Calculated properties

With r2SCAN, we obtain for the (110) face of FeCoB in Fmmm (7.1 Å film) a total magnetic moment per atom of 1.24 Bohr magnetons per atom.

Calculations on MnFe3Co4B4 in Amm2 with PBEsol yield a total magnetic moment per atom of 0.81 Bohr magnetons per atom.